Computed values

## unsupported 6-cation-layer slab model of the rutile (P42/mnm) TiO$_2$ (101) surface, 2×1 supercell, 2 × (O adsorbed as peroxide) per 50 Å² cell on each surface
LDA on r²SCAN+rVV10 geometries results
remark: not checked against measurements; these methods wrongly put other TiO2 phases below rutile
energy relative to the bulk rutile (P42/mnm) phase and free O2 at 0 K: 327.0 meV per cation